Calculated properties

When Y2Cr3O12 (C2) is calculated with r²SCAN+U, the heat of formation is -2.38 eV atom⁻¹. We ran r2SCAN on Ca2RuTcO6 (P21/c) and found that its heat of formation is -2.25 eV atom⁻¹. We ran r²SCAN+rVV10 on Ba2MgMoO6 (R-3m) and found that its heat of formation is -2.91 eV atom⁻¹. When magnesium bismuthide (R32) is calculated with PBE, the heat of formation is -0.17 eV atom⁻¹. In experiments on Mg3Bi2 (P-3m1), the formation enthalpy is -36.5 kcal/mol. We ran r2SCAN on K2CdSn (Cmcm) and found that its heat of formation is -0.29 eV atom⁻¹. When BaUF6 (C2) is calculated with r2SCAN, the heat of formation is -4.12 eV atom⁻¹. We ran r²SCAN+D4 on P2O2F4 (P-1) and found that its heat of formation is -2.43 eV atom⁻¹. When Mn3Cr2N5 (Cmc21) is calculated with r²SCAN+rVV10, the heat of formation is -0.59 eV atom⁻¹. We ran r2SCAN on Sc3ZrAl2Si4 (Amm2) and found that its heat of formation is -0.72 eV atom⁻¹. We ran r2SCAN on LiVO2 (Cm) and found that its heat of formation is -2.48 eV atom⁻¹. We ran r²SCAN+U+rVV10 on FeF2 (P-3m1) and found that its heat of formation is -2.46 eV atom⁻¹. Experimentally, FeF2 (TiO2 type, P42/mnm) has a formation enthalpy of -706 kJ/mol. We ran r2SCAN on TaNiOs2 (Cmcm) and found that its heat of formation is -0.25 eV atom⁻¹. When BaWN3 (P21/c) is calculated with r2SCAN, the heat of formation is -0.79 eV atom⁻¹. We ran r2SCAN on Ca3Y7Si6 (P-62m) and found that its heat of formation is -0.69 eV atom⁻¹. When KNiF4 (P4/mmm) is calculated with r²SCAN+U, the heat of formation is -2.30 eV atom⁻¹. When W3Al (P4/mmm) is calculated with PBE, the heat of formation is 0.14 eV atom⁻¹.